Calculated properties

When L12 HfPt3 (Pm-3m) (-2.25% biaxial strain in the (001) plane, other dimensions held) is calculated with HSE06 hybrid DFT, the DOS near EF (about ±0.2 eV) is 0.044 states/eV per atom, the strain energy is 30.58 meV atom⁻¹ and the average in-plane stress (tensile positive) is -14.45 GPa.

When VMoTe4 (P-6m2, no. 187) is calculated with r2SCAN+rVV10, the net magnetic moment μ is 0.17 Bohr magnetons per atom.

When Ga5HfTi2 (I4mm, no. 107) (at the lattice parameters of Sc2HfGa5) is calculated with r2SCAN meta-GGA, the DOS near EF (about ±0.2 eV) is 0.564 states/eV per atom.

We ran DFT (PBEsol) on Al3CuLa3Ge2 (P-62m, no. 189) and found that its ΔHf is -0.63 eV/atom.